r2SCAN+rVV10 gives TiCl₄ adsorbed on an isolated graphene sheet (molecularly adsorbed at 0.77 per nm²) a shortest adsorbate-surface Cl(ads)···C(surf) contact (non-bonded) of 3.45 Å and a largest change in Ti-Cl bond length on adsorption of 0.006 Å.